Computed values

The (11-20) surface of Al2PSb [P3m1] (4.1 Å film) was studied in WC, where its VBM depth below vacuum equals 5.4 eV.
Within LDA, a freestanding sheet of BiSbSeTe2 [R3m] (1 layer thick) (remark: doubtful) is found to have a VBM depth below vacuum of 5.4 eV.
Within r2SCAN, the (100) surface of Sr2ZrTiO6 [I4/m] (8.5 Å film) is found to have a VBM depth below vacuum of 6.3 eV.
Within PBE+D3(BJ), the (11-20) surface of ZnSiN2 [R-3m] (8.5 Å film) is found to have a VBM depth below vacuum of 5.4 eV.